TASK gives BGaN2 (P-6m2, No. 187) (at 3 GPa) (remark: doubtful) a hole effective mass (harmonic mean over directions) of 0.523 m0.
DFT (PBEsol) predicts that GaMn6Sn (P4/mmm, No. 123) (remark: not the ground state; doubtful; without LO-TO splitting) has a highest optical phonon frequency at Γ of 291 cm^-1.
DFT (r2SCAN) gives CuLa2N3 (Immm, No. 71) a longest center-to-vertex distance in the Cu coordination polyhedron of 1.984 Å.
DFT (r2SCAN) gives AuGaU (P63/mmc, No. 194) a volume of 20 A^3/atom.